Simulation summary

Crystal, System, Theory, Remark, Result
peroxide defect (q = +2) formed by hole self-trapping in amorphous In-Ga oxide with In:Ga = 2:1, "within a few angstroms of one oxygen site at the valence band top, originally bonded to gallium at 1.88 Å and indium at 2.09 and 2.55 Å, Fermi level at the conduction band bottom, relative to the film without the defect", r²SCAN, "a learned potential made the glass; not checked against measurements, and a related check on crystals missed; one site in one model", energy of formation for charge state +2 2.07 eV
interstitial H near the interface of nitrided SiO2 on 4H-SiC(11-20), "5.5 Å into the amorphous SiO2 from interface 1, bonded to 1 O at charge +1, bonded to 1 Si at charge -1, Fermi level at the VBM of 4H-SiC, against H2 molecules", r²SCAN, one site in one model; its depth differs with its charge; not checked against measurements, formation energy for a defect charge of +1 0.18 eV; formation energy for a defect charge of -1 3.06 eV
MoO(OH) adsorbed on Si-terminated t-MoSi₂(112), -, rev-vdW-DF2, "this method missed its lab check; some starts fell apart, so it may be short-lived", "energy of formation from Mo(s), H₂O(g) and H₂(g) -1.67 eV"
cyclo[C(CHCH)CHCHCHCHCH] adsorbed on Ru(10-15), -, rev-vdW-DF2, this method missed its lab check, formation energy ΔE_f with respect to gaseous CH₄ and H₂ 5.49 eV
CH₂C(CH₂)NC adsorbed on Ni-terminated δ-Ni₂Si(100) (axes b < a < c), -, RPBE//rev-vdW-DF2, the same calculation in rev-vdW-DF2 missed its lab check, "energy of formation from CH₄(g), NH₃(g) and H₂(g) 6.35 eV"
CH₂CHCCH₂ adsorbed on the Mo(110) surface, -, optB88-vdW//rev-vdW-DF2, the same calculation in rev-vdW-DF2 missed its lab check, formation energy ΔE_f with respect to gaseous CH₄ and H₂ 2.15 eV
Al(CH3CH(CH2)CH3)Cl adsorbed on Al/Ir-terminated IrAl(110), -, RPBE//rev-vdW-DF2, the same calculation in rev-vdW-DF2 missed its lab check, "formation energy taking Al(s), CH₄(g), HCl(g) and H₂(g) as the reference states 0.88 eV"
"Al bearing 2 CH₃CH(CH₂)CH₃ ligands, adsorbed on the mixed Al–Ni-terminated (110) facet of NiAl", -, RPBE//rev-vdW-DF2, the same calculation in rev-vdW-DF2 missed its lab check, "energy of formation from Al(s), CH₄(g) and H₂(g) 6.09 eV"
N occupying the oxygen site in a-InGaZnO₄ cooled from the melt at 3 K/ps, "O site originally coordinated by three Ga at 1.89, 1.89 and 1.92 Å, Fermi level at the CBM, relative to ½N₂ and ½O₂", r²SCAN, "a learned potential made the glass; not checked against measurements, and a related check on crystals missed; one site in one model", energy of formation for charge state -1 3.64 eV
F on O's site in amorphous In-Ga-Zn oxide (In:Ga:Zn = 2:1:1), "at an O site originally bonded to Zn at 1.91 Å, Zn at 1.95 Å, In at 2.18 Å, In at 2.28 Å, Fermi level at the conduction band minimum, against ½F2 and ½O2", r²SCAN, a learned potential made the glass; not checked against measurements; one site in one model; in a larger cell the conduction band may take its electrons; includes a lasting rearrangement of the glass, energy of formation for charge state -1 1.43 eV
SiClOC(CH₃)(CHC(CH₃)(O)) adsorbed at the Co/Si-terminated (110) face of CoSi₂, -, rev-vdW-DF2, this method missed its lab check, "ΔE_f (references: CH₄(g), H₂O(g), SiH₄(g), HCl(g), H₂(g)) 2.00 eV"
peroxide defect (q = +2) formed by hole self-trapping in amorphous In-Zn oxide with In:Zn = 1:2, "on atoms within a few Å of an O site at the top of the valence band, originally bonded to Zn at 1.93 Å, Zn at 1.97 Å, Zn at 2.00 Å, Zn at 2.03 Å, Fermi level at the conduction band minimum, against the perfect film", HSE, "a learned potential made the glass; not checked against measurements, and a related check on crystals missed; one site in one model", energy of formation for charge state +2 3.33 eV